the gas-phase dissociation SiH2(OSiMe3)⁺ → SiH(OSiMe3) + H⁺ was studied in ωB97M-V//ωB97X-D3(BJ) (remark: not checked against measurements), where its dissociation energy at 0 K equals 9.18 eV.
Within ωB97M-V//ωB97X-D3(BJ), the gas-phase fragmentation of WS2⁺ to S⁺ and neutral WS (remark: not checked against measurements; a ground state's spin is unsure) is found to have a dissociation energy at 0 K of 7.27 eV.
the gas-phase dissociation CrO2H(OiPr)⁻ → Cr(O)H(OiPr) + O⁻ was studied in ωB97M-V//ωB97X-D3(BJ) (remark: not checked against measurements; the double hybrid and the other functionals disagree), where its dissociation energy at 0 K equals 5.63 eV.
the breakup of the free negative ion SnBr2I⁻ into SnBrI and Br⁻ fragments was studied in ωB97M-V//ωB97X-D3(BJ) (remark: not checked against measurements), where its dissociation energy at 0 K equals 2.21 eV.
the breakup of the free negative ion GeO(OH)2⁻ into Ge(OH)2 and O⁻ fragments was studied in ωB97M-V//ωB97X-D3(BJ) (remark: not checked against measurements), where its dissociation energy at 0 K equals 3.34 eV.
the gas-phase dissociation GaH(NMe2)2⁺ → GaH(NMe2)⁺ + NMe2 was studied in ωB97M-V//ωB97X-D3(BJ) (remark: not checked against measurements), where its dissociation energy at 0 K equals 2.25 eV.
Within ωB97M-V//ωB97X-D3(BJ), the gas-phase dissociation Ag(CNMe)⁻ (in loosely held pieces) → Ag⁻ + CNMe (CNMe: methyl isocyanide) (remark: not checked against measurements) is found to have a dissociation energy at 0 K of 0.44 eV.
formation of the AlH3⁻ product ion from gas-phase AlH3(CO)⁻ by CO loss was studied in ωB97M-V//ωB97X-D3(BJ) (remark: not checked against measurements), where its dissociation energy at 0 K equals 0.80 eV.
Within ωB97M-V//ωB97X-D3(BJ), the gas-phase dissociation Ga(NMe3)⁺ → Ga + NMe3⁺ (remark: not checked against measurements) is found to have a dissociation energy at 0 K of 3.50 eV.
the gas-phase dissociation NiPr2⁺ (rearranged) → NiPr + iPr⁺ (parent molecule: diisopropylaminyl radical) was studied in ωB97M-V//ωB97X-D3(BJ) (remark: not checked against measurements), where its dissociation energy at 0 K equals 5.22 eV.
Within ωB97M-V//ωB97X-D3(BJ), the gas-phase dissociation Rh(Me-amd)(C2H4)⁻ → Rh(Me-amd)⁻ + C2H4 (Me-amd: N,N'-dimethylacetamidinato) (remark: not checked against measurements; a ground state's spin is unsure) is found to have a dissociation energy at 0 K of 2.36 eV.
the gas-phase fragmentation of WHF⁺ to H⁺ and neutral WF was studied in ωB97M-V//ωB97X-D3(BJ) (remark: not checked against measurements), where its dissociation energy at 0 K equals 8.32 eV.
Within ωB97M-V//ωB97X-D3(BJ), the gas-phase dissociation GaCl2(NMe3)⁻ → GaCl(NMe3)⁻ + Cl (remark: not checked against measurements) is found to have a dissociation energy at 0 K of 5.05 eV.
Within ωB97M-V//ωB97X-D3(BJ), Cl atom loss from gas-phase ZrClI⁻ to give ZrI⁻ (remark: not checked against measurements; a ground state's spin is unsure) is found to have a dissociation energy at 0 K of 5.73 eV.
the gas-phase fragmentation of WFCl4⁺ to F⁺ and neutral WCl4 was studied in ωB97M-V//ωB97X-D3(BJ) (remark: not checked against measurements), where its dissociation energy at 0 K equals 12.83 eV.
the gas-phase dissociation Ru(EtCp)Me(CO)⁻ → RuMe(CO) + EtCp⁻ was studied in ωB97M-V//ωB97X-D3(BJ) (remark: not checked against measurements), where its dissociation energy at 0 K equals 3.43 eV.